reaction Rh(acac)(cod)* → Rh(CH3C(O)CHC(CH2)O)(cod)* + H* on Rh(211) precovered with 4.5 Si per nm², 1.78 nm² cell, acac: acetylacetonate, cod: 1,5-cyclooctadiene
functional: harmonic transition-state theory on optB88-vdW//rev-vdW-DF2
remark: the same calculation in rev-vdW-DF2 missed its lab check on clean surfaces' barriers; may be too fast, as any rise to the separated fragments isn't counted
log10 of the forward rate constant in s⁻¹ (200 °C): 6.6
log10 of the forward rate constant in s⁻¹ (300 °C): 7.7
log10 of the forward rate constant in s⁻¹ (400 °C): 8.5
log10 of the reaction probability per collision from the gas (300 °C): 0.0

clean CaO(100), reaction Ca(OCH3)2* + 2 H* (on O) → Ca vacancy holding 2 H + Ca(OCH3)2(g) at a top Ca atom (originally bonded to 5 O), cell area 1.37 nm²
functional: rev-vdW-DF2//r2SCAN+rVV10
remark: not checked against measurements
desorption energy of the etch product: 3.86 eV

hydroxylated monoclinic ZrO2(-111), with 4.5 bridging OH per nm², C atom (bonded to 3 H and Si; one of 3 alike) of intact adsorbed SiHMe3, coverage 0.75 per nm²
functional: r2SCAN ΔSCF on r2SCAN+rVV10 geometries
remark: its lab check passed, but had no case like this
core-level C 1s binding energy (from the vacuum level of the adsorbate-free surface, calibrated to one measured line): 289.35 eV

initially clean Ir(100) after adsorption of 0.9 I atoms per nm², removal of one surface atom as Ir(g), cell area 1.18 nm²
functional: RPBE//r2SCAN+rVV10
remark: not checked against measurements; an upper bound
removal energy (at the easiest site found, with any ligands taken from the surface): 6.85 eV

amorphous In-Ga-Zn oxide (In:Ga:Zn = 1:4:1), Ga atom (bonded to 4 O at 1.80 to 1.88 Å), defect-free, quenched sample 5
functional: r2SCAN with semicore states
remark: such values missed their lab check; a learned potential made the glass
quadrupole coupling C_Q of ⁷¹Ga: -18.4 MHz

gas-phase dissociation Pt(CO)2(PMe3) → Pt(CO)(PMe3) + CO
functional: r2SCAN-D4//ωB97X-D3(BJ)
remark: not checked against measurements
bond dissociation energy at 0 K: 1.27 eV

Al(CH<sub>3</sub>)<sub>3</sub> on Cl-precovered Mo(110) (8.0 Cl/nm²), A = 1.12 nm²
functional: rev-vdW-DF2
remark: this method missed its lab check on clean surfaces; an adsorbed state may be short-lived; it binds differently on the clean surface
change in adsorption energy from the clean surface (positive if weaker): 1.36 eV

NbAs (I4<sub>1</sub>md), free-standing (001) slab, 2.95 nm thick,, 20 atomic planes, different top and bottom terminations (top: Nb), ordered array of 8.3 H adatoms per nm² on the upper surface, at 300 K, current flow in the poorer-conducting in-plane ⟨100⟩ direction
functional: RPBE on rescaled r2SCAN geometries
remark: not checked against measurements; functionals differ widely on its moments
ballistic conductance per width: 7.51 G₀/nm
ballistic conductance per cross-sectional area: 0.196 ×10¹⁵ S/m²
ratio to the bulk's ballistic conductance per area: 3.67
ratio to the bulk's conductivity (at the same constant relaxation time): 2.56
ratio to the clean film's ballistic conductance (along the same crystal direction): 0.986

MgO (Fm-3m), Rh on Mg's site, net spin 1 μB at charge +2 and 0 μB at charge +1
functional: HISS
mass-weighted displacement ΔQ between the charge states (+2/+1): 1.01 amu^½ Å
largest displacement of an atom between the charge states (+2/+1): 0.08 Å

4H-SiC, defect pair of a Mg-on-Si substitution and antisite C on the Si sublattice, 4H polytype, charge -1, spin 1/2, on the quasi-cubic site of Si and the quasi-cubic site of Si, about C1 symmetry, nucleus: C with 1 C at 1.57 Å, 2 Si at 1.92 to 1.93 Å and 1 Mg at 2.26 Å, with the most spin
functional: r2SCAN on HSE06 geometries
net spin on the atom (in its Voronoi cell): 0.596 electrons

hexagonal La2O3 (P-3m1), Bi on La's site, net spin 0 μB at charge +2 and 1 μB at charge +1
functional: HISS
remark: one charge is never the lowest (negative U); this method missed its lab check
transition level above valence band (+2/+1): 2.41 eV
transition level below conduction band (+2/+1): 3.48 eV

amorphous oxide with a metal composition of In:Ga:Zn = 1:2:1, In atom (bonded to 5 O; 2.81 Å from the defect) at interstitial H (charge +1; as a hydroxyl; nearest metals Ga at 2.4 Å, Ga at 2.4 Å, Zn at 2.6 Å, Zn at 2.7 Å and In at 2.8 Å)
functional: LAK on r2SCAN geometries
remark: such values missed their lab check, which had only other elements; a learned potential made the glass
quadrupole coupling C_Q of ¹¹⁵In: -122 MHz

non-polar orthorhombic Hf<sub>0.5</sub>Zr<sub>0.5</sub>O<sub>2</sub> (space group Pbcn), epitaxially strained to the (011) plane of the polar phase at +2% biaxial strain, in its own lowest-energy orientation, single Hf<sub>16</sub>Zr<sub>16</sub>O<sub>64</sub> SQS
functional: DFT-LDA
remark: not checked against measurements
shortest edge of the pseudocubic cell: 4.842 Å
middle edge of the pseudocubic cell: 5.302 Å
longest edge of the pseudocubic cell: 5.532 Å

carbon diffusion along the Σ5 (210)[001] symmetric tilt grain boundary in fcc silver
functional: DFT (r2SCAN)
remark: this method missed its lab check
energy of the substitutional C above the most stable state of C there: 0.32 eV
energy of the interstitial C above the most stable state of C there: 0.00 eV

H-passivated Si(100)-2×1 surface made up of H–Si–Si–H dimers, band of the skeletal bend at CH bonded to two C (mixed with the C-C stretch of CH bonded to two C; 2 modes per cell) at the reacting site after the step Si-H* + SiPh(OMe)3 → Si-SiPh(OMe)2* + MeOH, simulation cell of 1.2 nm²
functional: r2SCAN+rVV10
remark: not checked against measurements; the product may have lower forms
infrared intensity (per cell, field normal to the surface): 0.1 km/mol

α-Al<sub>2</sub>O<sub>3</sub> (R-3c), defect pair of a Hf-on-Al substitution and a Cl-on-O substitution, lowest-energy configuration for each charge state
functional: DFT (r2SCAN)
remark: not checked against measurements
relaxation volume (charge +1, Fermi level at the valence band top): 22.1 Å³
relaxation volume (charge +1, Fermi level at the conduction band bottom): 30.1 Å³